Calculated properties

crystal; space group; system; method; calculated direct gap E_g,dir [eV]
SbSeCl; P21/m; sheet, 2 layers; GW (G₀W₀@PBE); 2.197
ordered Cs0.5K0.5NaTe; P-3m1, #164; -; AM05; 1.966
ZnBeS2; Pna21, #33; -; hybrid DFT (HSE06); 4.700
AlBN2; Pc, #7; -; HISS; 5.237